Simulation summary

## clean (010) face of orthorhombic NiSi (Pnma, shortest axis b), surface Ni atom (bonded to 4 Si, and to Si of the adsorbate; level with the adsorbate-free surface's top heavy atom) beside reacted SiF2 (split into FSi (on Ni and Si) and F (on Si)), coverage 0.89 per nm²
RPBE ΔSCF on r2SCAN+rVV10 geometries results
remark: its lab check passed, but had no case like this; the thin slab distorts; the surface is metastable, as it has a lower form; other products may be lower
core-level Ni 2p3/2 binding-energy shift (relative to the substrate's own line): -0.37 eV